Calculated properties

When oxygen vacancy with incorporated nitrogen near the interface between amorphous HfO<sub>2</sub> and the amorphous In<sub>2</sub>O<sub>3</sub> beneath it (2.0 Å from interface 1 on the amorphous HfO<sub>2</sub> side) is calculated with r²SCAN (remark: one site in one model; one charge is only metastable; the defect moves or rebonds away from this site; includes a wider rearrangement of the stack; the same calculation in HSE06 missed its lab check), the thermodynamic transition level ε(+4/+3) relative to the valence band maximum of amorphous In<sub>2</sub>O<sub>3</sub> is 1.41 eV and the thermodynamic transition level ε(+4/+1) relative to the valence band maximum of amorphous In<sub>2</sub>O<sub>3</sub> is 1.17 eV.